DFT results

r²SCAN+SOC predicts that triclinic K2BaBr6 (No. 2) has a spin-orbit-induced spin splitting in the valence band of 0.00 meV, a spin-splitting parameter α of the valence band of 0.00 eV Å, a conduction band spin-splitting energy of 0.00 meV and a spin-splitting strength α in the conduction band of 0.00 eV Å.
r²SCAN+SOC gives La3Ta2N5Se2 (I4/mmm) a spin-orbit-induced spin splitting in the valence band of 0.00 meV, a spin-splitting parameter α of the valence band of 0.00 eV Å, a conduction band spin-splitting energy of 0.00 meV and a spin-splitting strength α in the conduction band of 0.00 eV Å.
r²SCAN+SOC gives Bi3SbS6 (P21/m) a spin-orbit-induced spin splitting in the valence band of 0.00 meV, a spin-splitting parameter α of the valence band of 0.00 eV Å, a conduction band spin-splitting energy of 0.00 meV and a spin-splitting strength α in the conduction band of 0.00 eV Å.
r²SCAN+SOC predicts that monoclinic PO2 (No. 11) has a spin-orbit-induced spin splitting in the valence band of 0.00 meV, a spin-splitting parameter α of the valence band of 0.00 eV Å, a conduction band spin-splitting energy of 0.00 meV and a spin-splitting strength α in the conduction band of 0.00 eV Å.
r²SCAN+SOC gives LaGe3N5 (P212121) a spin-orbit-induced spin splitting in the valence band of 0.00 meV and a conduction band spin-splitting energy of 0.00 meV.
r²SCAN+SOC gives rhombohedral KBa3BiO6 (No. 167) a spin-orbit-induced spin splitting in the valence band of 0.00 meV, a spin-splitting parameter α of the valence band of 0.00 eV Å, a conduction band spin-splitting energy of 0.00 meV and a spin-splitting strength α in the conduction band of 0.00 eV Å.
r²SCAN+SOC gives RbGa3Br8 (C2/m) a spin-orbit-induced spin splitting in the valence band of 0.00 meV, a spin-splitting parameter α of the valence band of 0.00 eV Å, a conduction band spin-splitting energy of 0.00 meV and a spin-splitting strength α in the conduction band of 0.00 eV Å.
r²SCAN+SOC predicts that orthorhombic In2Se3 (No. 44) has a spin-orbit-induced spin splitting in the valence band of 0.00 meV, a conduction band spin-splitting energy of 0.00 meV and a spin-splitting strength α in the conduction band of 0.09 eV Å.
r²SCAN+SOC gives AsPO5 (P212121) a spin-orbit-induced spin splitting in the valence band of 0.00 meV and a conduction band spin-splitting energy of 0.00 meV.
r²SCAN+SOC gives orthorhombic Sr2GeS4 (No. 62) a spin-orbit-induced spin splitting in the valence band of 0.00 meV, a spin-splitting parameter α of the valence band of 0.00 eV Å, a conduction band spin-splitting energy of 0.00 meV and a spin-splitting strength α in the conduction band of 0.00 eV Å.
r²SCAN+SOC gives NaBa2CuO4 (P4/mmm) a spin-orbit-induced spin splitting in the valence band of 0.00 meV, a spin-splitting parameter α of the valence band of 0.00 eV Å, a conduction band spin-splitting energy of 0.00 meV and a spin-splitting strength α in the conduction band of 0.00 eV Å.
r²SCAN+SOC gives 2H delafossite YCuO2 a spin-orbit-induced spin splitting in the valence band of 0.00 meV, a spin-splitting parameter α of the valence band of 0.00 eV Å, a conduction band spin-splitting energy of 0.00 meV and a spin-splitting strength α in the conduction band of 0.00 eV Å.
r²SCAN+SOC gives trigonal CsNaHfF6 (No. 163) a spin-orbit-induced spin splitting in the valence band of 0.00 meV, a spin-splitting parameter α of the valence band of 0.00 eV Å, a conduction band spin-splitting energy of 0.00 meV and a spin-splitting strength α in the conduction band of 0.00 eV Å.
r²SCAN+SOC predicts that monoclinic LaSbO4 (No. 15) has a spin-orbit-induced spin splitting in the valence band of 0.00 meV, a spin-splitting parameter α of the valence band of 0.00 eV Å, a conduction band spin-splitting energy of 0.00 meV and a spin-splitting strength α in the conduction band of 0.00 eV Å.
r²SCAN+SOC predicts that BaBeF4 (Pnma) has a spin-orbit-induced spin splitting in the valence band of 0.00 meV, a spin-splitting parameter α of the valence band of 0.00 eV Å, a conduction band spin-splitting energy of 0.00 meV and a spin-splitting strength α in the conduction band of 0.00 eV Å.
r²SCAN+SOC gives trigonal Ra3CaPb2O6 (No. 164) a spin-orbit-induced spin splitting in the valence band of 0.00 meV, a spin-splitting parameter α of the valence band of 0.00 eV Å, a conduction band spin-splitting energy of 0.00 meV and a spin-splitting strength α in the conduction band of 0.00 eV Å.